ordered Sn₀.₅Si₀.₅F₃ in R3̄m
functional: r2SCAN, calibrated
IS (119Sn): 4.84 mm/s

BaSn₂Sb₂ in R3̄m, element: Sn
functional: r2SCAN, calibrated
IS (119Sn): 2.86 mm/s

tetragonal SnF₂
functional: r2SCAN+rVV10, calibrated
IS (119Sn): 3.55 mm/s